Simulation summary

| Crystal | Space group | Theory | Remark | Result |
|---|---|---|---|---|
| ordered Hg0.25Zn0.75S | P-43m, cubic | DFT-LDA | - | Δn (ne − no) 0.000; lowest zone-centre optic mode frequency (negative when imaginary) 48.15 cm-1 |
| CdCN2 | I-42d | DFT (PBEsol) | - | Δn (ne − no) 0.414 |
| Ca2CdTe3 | P-3m1, trigonal | r2SCAN meta-GGA | doubtful: two programs disagree under PBEsol | Δn (ne − no) -0.046 |
| Sr2CdSe2F2 | P-4m2, tetragonal | r2SCAN meta-GGA | doubtful: two programs disagree under PBEsol | Δn (ne − no) -0.177 |